DFT results

Compound & System & Functional & Remark & Nuclear quadrupole coupling constant C_Q of ⁷¹Ga [MHz] & Quadrupolar asymmetry parameter η$_Q$ \\
\hline
non-crystalline InGaZnO$_4$ & Ga atom (bonded to 4 O; to 5 O without the defect; 2.70 Å from the defect) at an O vacancy holding two H (charge +2; as one H on metal and a hydroxyl; the missing O was bonded to 1 Ga and 3 Zn; nearest metals Zn at 1.8 Å, Zn at 1.9 Å, Zn at 2.7 Å, Ga at 3.1 Å and In at 3.4 Å) & r²SCAN & such values missed their lab check; a learned potential made the glass & -19.2 & 0.67 \\